Simulation summary

G0W0@ωB97X-D3(BJ)//ωB97X-D3(BJ) predicts that gaseous HfF(NMe2)3 (name: tris(dimethylamido)fluorohafnium) (remark: not checked against measurements) has a binding energy of occupied level 7, counted from the highest, with levels of like energy grouped of 13.9 eV, a binding energy of occupied level 8, counted from the highest, with levels of like energy grouped of 14.1 eV, a binding energy of occupied level 9, counted from the highest, with levels of like energy grouped of 15.1 eV, a binding energy of occupied level 10, counted from the highest, with levels of like energy grouped of 15.5 eV, a binding energy of occupied level 11, counted from the highest, with levels of like energy grouped of 16.0 eV and a binding energy of occupied level 12, counted from the highest, with levels of like energy grouped of 19.9 eV.